* SnPtS2Se2 (space group #187): SCAN+rVV10 average volume per atom 22 Å^3/atom